Cu4NiRh (P4/mmm), (110) surface plane, 3.6 Å thick film
functional: PBEsol+SOC
maximum spin magnetic moment on a single atom: 0.513 μB
max. abs. orbital moment on a single atom: 0.082 μB

MnB4 (manganese tetraboride) (Pnnm), (010) surface plane, 10.7 Å thick film
functional: hybrid DFT (HSE06)
maximum spin magnetic moment on a single atom: 2.212 μB

CrVCl4I2 (C2/m)
functional: optPBE-vdW
remark: not the ground state
maximum spin magnetic moment on a single atom: 2.863 μB

thoreaulite (SnTa2O6), Cr dopant on a Ta site, 1 in every 8 substituted
functional: r2SCAN+rVV10
remark: doubtful: differences from other cells or methods may come from unequal k-meshes, smearings or other settings
maximum spin magnetic moment on a single atom: 1.612 μB